DFT results

Compound  Space group  Case  Theory  Remark  Result
Mg2Sn2Se3Te  Cm  under biaxial strain of -3% in the (100) plane  DFT-LDA  -  strain-induced change in total energy 12.34 meV atom⁻¹; average in-plane normal stress (+ tensile, − compressive) -2.772 GPa
MgAg2Cu  I4/mmm  +2.4% biaxial strain in the (110) plane  r²SCAN  doubtful  strain-induced change in total energy 8.150 meV atom⁻¹
HfAu4  I4/m  -0.5% uniaxial strain along [001]  PET-OMat-S (machine-learned potential)  -  strain-induced change in total energy 0.068 meV atom⁻¹; uniaxial stress σ (positive in tension) -0.253 GPa
Co2PdSn4  R-3m  ε_biax = +2.25% in the (0001) plane, all other strains zero  MACE-MPA-0 (machine-learned potential)  -  strain-induced change in total energy 12.33 meV atom⁻¹; average in-plane normal stress (+ tensile, − compressive) 4.259 GPa
Mg3ZnO4  Pmm2  under biaxial strain of -1.5% in the (001) plane  rigid-ion Morse (force field)  -  strain-induced change in total energy 2.373 meV atom⁻¹; average in-plane normal stress (+ tensile, − compressive) -2.335 GPa
KGaSnS4  I-4  +1.5% biaxial strain in the (001) plane, other dimensions held  GGA-PBEsol  -  strain-induced change in total energy 2.030 meV atom⁻¹; average in-plane normal stress (+ tensile, − compressive) 0.757 GPa
Be2ZnHgS4  P-42m  under biaxial strain of -0.5% in the (001) plane  r²SCAN  -  strain-induced change in total energy 0.304 meV atom⁻¹; average in-plane normal stress (+ tensile, − compressive) -0.539 GPa
bromellite (beryllium oxide)  -  uniaxial strain ∥ [1-100]: +3.6%, transverse dimensions constant  Tersoff (force field)  -  strain-induced change in total energy 13.34 meV atom⁻¹; uniaxial stress σ (positive in tension) 15.67 GPa
SrSb2SnO6  R3  uniaxial strain ∥ [0001]: +4.5%, transverse dimensions constant  r²SCAN  doubtful  strain-induced change in total energy 7.732 meV atom⁻¹; uniaxial stress σ (positive in tension) 2.945 GPa
NaAuBaTeSe  P2  -0.8% uniaxial strain parallel to [010]  MACE-MPA-0 (machine-learned potential)  -  strain-induced change in total energy 0.128 meV atom⁻¹; uniaxial stress σ (positive in tension) -0.153 GPa
Hg3In3As2PSe3  Cm  ε_biax = +4.5% in the (010) plane, all other strains zero  r²SCAN  -  strain-induced change in total energy 41.49 meV atom⁻¹; average in-plane normal stress (+ tensile, − compressive) 4.702 GPa
FrKI2  R-3m  under biaxial strain of -1.5% in the (0001) plane  vdW-DF-cx  -  strain-induced change in total energy 0.788 meV atom⁻¹; average in-plane normal stress (+ tensile, − compressive) -0.161 GPa
Ga2Al3N5  R3m  under biaxial strain of -3.6% in the (0001) plane  GGA-PBEsol  -  strain-induced change in total energy 44.86 meV atom⁻¹; average in-plane normal stress (+ tensile, − compressive) -19.33 GPa
InGa3P2Sb2  R3m  +3% shear strain between [11-20] and [1-100]  HISS  -  strain-induced change in total energy 4.054 meV atom⁻¹; shearing stress 1.457 GPa
SnGeSi4  I-4m2  ε_biax = -2.25% in the (001) plane, all other strains zero  MS2  -  strain-induced change in total energy 15.64 meV atom⁻¹; average in-plane normal stress (+ tensile, − compressive) -4.966 GPa
MgScCu4  F-43m  uniaxial strain ∥ [111]: +2%, transverse dimensions constant  SevenNet-l3i5 (machine-learned potential)  -  strain-induced change in total energy 2.895 meV atom⁻¹; uniaxial stress σ (positive in tension) 3.095 GPa